DFT results

Compound; Space group; Case; Functional; Theoretical direct gap Eg,dir [eV]
MgCN₂(010) surface; #62; 6.5 Å thick; HSE06; 5.055
GaAl₂P₃(110) surface; #20; 5.2 Å thick; HSE06; 2.535